Simulation summary

* ordered Mg₀.₂₅Zn₀.₇₅Se (space group P4̄3m, no. 215), substitutional vanadium impurity at the Mg site, atomically ordered alloy: DFT-r2SCAN shortest V–Se bond length, q = +1 2.47 angstrom, off-center distance of the V dopant, charge state +1 0.00 angstrom, shortest V–Se bond length, q = 0 2.54 angstrom, off-center distance of the V dopant, charge state 0 0.17 angstrom